Calculated properties

Q: What does HSE06 give for BaRuO5 (R32, No. 155)?
A: The computed minimum vertical gap between the valence and conduction bands is 2.20 eV.